{"compound": "δ-Pd2Al3", "space_group": "P-3m1", "system": "Ti substituting for Pd, 1 in 18", "method": "MS-PBEl", "density of states within about 0.4 eV of the Fermi level [states/eV per atom]": 0.310}
{"compound": "CoCu8 (0 0 1)", "space_group": "I4/mmm, #139", "system": "3.6 Å thick", "method": "r²SCAN+rVV10", "remark": "doubtful", "density of states within about 0.2 eV of the Fermi level [states/eV per atom]": 0.396}
{"compound": "K2HSBr", "space_group": "P21/m", "method": "DD-RSH-CAM", "calculated widest gap near the Fermi level [eV]": 6.525, "calculated gap between filled and empty levels [eV]": 6.525}
{"compound": "Sc4CSe3", "space_group": "Cmmm, #65", "system": "neutral V_{Sc} (12-fold site), pure-element reservoirs, 32-atom supercell", "method": "PBEsol", "formation energy [eV]": 2.26}
{"compound": "Ba2CaF6", "space_group": "Immm", "system": "Sr substituting for Ba, 1 in 8", "method": "HSE06", "remark": "doubtful: it includes the strain energy of another functional's geometry", "substitution energy [eV]": -0.12}
{"compound": "Hf2Zr16Zn3N3", "space_group": "P1", "system": "close pair", "method": "HSEsol", "remark": "doubtful: it includes the strain energy of another functional's geometry", "interaction energy of the pair (negative for attraction) [eV]": -0.048}
{"compound": "Ga8N7P", "space_group": "Cm, #8", "system": "neutral V_{N} (site 4 of 5), pure-element reservoirs, 32-atom supercell", "method": "optB86b-vdW", "remark": "doubtful: it includes the strain energy of another functional's geometry", "formation energy [eV]": 2.87}
{"compound": "Hf2PdCu", "space_group": "P4/mmm", "system": "(110) surface, 9.2 Å film", "method": "PET-MAD-S 1.6 (machine-learned potential)", "surface energy [J/m²]": 1.75}
{"compound": "Sn5CdTe6", "space_group": "C2/m, #12", "method": "PET-MAD-S 1.6 (machine-learned potential)", "volume [Å³ per atom]": 31.8}
{"compound": "Ta2VCo3", "space_group": "P63/mmc, #194", "method": "r²SCAN", "density [g/cm³]": 12.62, "mean distance to the nearest neighbour [Å]": 2.485, "lattice constant a [Å]": 4.865, "lattice constant c [Å]": 7.571, "mean distance from Co to its 12 nearest neighbours [Å]": 2.602}
{"compound": "Pt3Pd13", "space_group": "Amm2", "system": "neutral He interstitial, 32-atom cell", "method": "PBEsol", "density of states within about 0.4 eV of the Fermi level [states/eV per atom]": 1.576}
{"compound": "GaB3N4", "space_group": "P-43m, #215", "method": "PBEsol", "volume [Å³ per atom]": 7.1}